DFT results

compound; space group; theory; magnetic moment [μB/atom]
SnGdO; P4/nmm; DFT (r2SCAN); 0.00
Ta9Co2S6; P-62m; DFT (r2SCAN); 0.00